First-principles data

DFT-PBEsol predicts that Fe3Pt2Pd5 (P4/mmm) has a net spin moment of 1.09 Bohr magnetons per atom.
DFT (r2SCAN) predicts that In3BP4 (Imm2) (+2.4% biaxial strain in the (001) plane) has a longest P–X distance (X = first-shell neighbor) of 2.588 Å and a perpendicular strain ε_⊥ along the (001) normal of -2.378 %.
OFR2 predicts that TiMnPd₆ (#123) (P = 10 GPa) has an electronic density of states near the Fermi level (within about 0.2 eV) of 0.693 states/eV per atom, a spin polarization near E_F of 16.87 % and a largest on-site spin moment of 3.915 μ_B.
DFT-PBEsol gives Ba₂ZnSbBi (#36) an atomic volume of 36.0 Å3/atom.
TASK gives Y₂IrPd₃ (#166) a calculated E_gap of 0.00 eV.
HSE06+D3 predicts that CH₄ (#217) (P = 1.5 GPa) (remark: doubtful: the pseudopotential, basis or grid may have caused an error) has a minimum optical phonon frequency ω_min at the Γ point (imaginary modes negative) of 208.6 1/cm.
TASK predicts that C₄O₂Se₄ (#14) (remark: doubtful) has a m_h* (harmonic average over directions) of 4.311 mₑ.
PET-MAD-S 1.6 (machine-learned potential) gives NiGe (P213) (+2% uniaxial strain along [111], other dimensions held) a ΔE vs. the undeformed cell of 2.159 meV atom⁻¹ and a uniaxial stress (+ tensile, − compressive) of 2.695 GPa.